DFT results

r2SCAN+U gives Co2RuO4 (Imma) a magnetic moment of 0.00 Bohr magnetons per atom.

r2SCAN predicts that monoclinic Ta7C (C2/m) has an atomic volume of 16.5 Å³/atom.

r2SCAN gives orthorhombic Ir3MoO8 (Immm) a mass density of 10.26 g cm⁻³, a cohesive energy of 5.38 eV per atom and a density of states at the Fermi level of 0.293 per eV per atom.

r2SCAN predicts that Mn3AlSi2 (P4mm) (remark: the magnetic order is undecided) has a magnetic moment of 0.00 Bohr magnetons per atom.

r2SCAN predicts that RbSiB3 (R-3m) has a mass density of 3.51 g cm⁻³ and a cohesive energy of 4.80 eV per atom.

r2SCAN predicts that the (1 1 0) surface plane of orthorhombic Zn2SiO4 (zinc orthosilicate) (Imma) has a surface energy γ of 0.91 J m⁻².

r2SCAN+rVV10 gives trigonal Ni2TeS2 (P-3) a mass density of 5.95 g cm⁻³, a decomposition energy (negative if stable) of 41 meV/atom, a cohesive energy of 4.08 eV per atom and a density of states at the Fermi level of 0.44 per eV per atom.

r2SCAN gives triclinic ZrNbSi2 (P-1) an atomic volume of 16.6 Å³/atom.

r2SCAN gives monoclinic Tl4O(CO3) (Pc) an atomic volume of 21.1 Å³/atom.

r2SCAN predicts that orthorhombic Y2Fe (Pnma) has a largest local moment of 2.85 Bohr magnetons, a net magnetization of 0.00 T, a magnitude of the spin polarisation P at the Fermi energy of 0.00 % and a lowest energy among non-FM spin configurations, referenced to FM of -33 meV per magnetic atom.

r2SCAN predicts that orthorhombic MnNb2N3 (Pca2_1) has a magnetic moment of 0.00 Bohr magnetons per atom.

r2SCAN predicts that the (10-11) surface of Fe3IrO6 (R-3) (remark: may be polar) has a surface energy γ of 1.38 J m⁻².

r2SCAN gives tetragonal Cs2PbCdO4 (I-4) a magnetic moment of 0.00 Bohr magnetons per atom.

r2SCAN predicts that a (10-11)-oriented trigonal Zr2(CN2)N2 surface (P-3m1) has a surface energy γ of 0.96 J m⁻².

r2SCAN gives monoclinic ScGaO (P2_1/c) a mass density of 5.05 g cm⁻³, a decomposition energy (negative if stable) of 77 meV/atom, a cohesive energy of 5.53 eV per atom and a density of states at the Fermi level of 0.11 per eV per atom.

r2SCAN+rVV10 gives BaTiS3 (Pna21) a heat of formation of -1.94 eV per atom.

r2SCAN+rVV10 gives the (10-14) surface of NaCu3Te2 (R3m) (remark: may be polar) a surface energy γ of 0.40 J m⁻².

r2SCAN predicts that tetragonal SrGaO (P4/nmm) has a mass density of 5.34 g cm⁻³, a cohesive energy of 4.43 eV per atom and a density of states at the Fermi level of 0.115 per eV per atom.

r2SCAN+rVV10 gives orthorhombic Al4As2Se3 (Fdd2) a mass density of 3.82 g cm⁻³, a decomposition energy (negative if stable) of 6 meV/atom and a cohesive energy of 4.06 eV per atom.

r2SCAN gives a (01-11)-oriented trigonal ZrMnBe2B2 surface (P-3m1) a surface energy γ of 2.40 J m⁻².

r2SCAN+U gives V3O4 (I41/amd) a mass density of 4.77 g cm⁻³ and a decomposition energy (negative if stable) of -2 meV/atom.

r2SCAN predicts that MgHfMn2 (I4/mmm) has a largest local moment of 3.82 Bohr magnetons, a net magnetization of 0.00 T, a magnitude of the spin polarisation P at the Fermi energy of 0.00 % and a lowest energy among non-FM spin configurations, referenced to FM of -9 meV per magnetic atom.

PBEsol+DMFT at 600 K with a fixed double counting gives trigonal Zr2Nb3Fe7 (P-3m1) (double counting: fixed, bands: pbesol, kelvin: 600) a magnetic-ion contribution to the states at the poorer edge of the DMFT gap (0 if there is no gap or a wide band sets it) of 0.00 %.

PBEsol predicts that tetragonal Mn2FeS3 (P4/nmm) has a mass density of 4.71 g cm⁻³, a decomposition energy (negative if stable) of 82 meV/atom and a density of states at the Fermi level of 0.36 per eV per atom.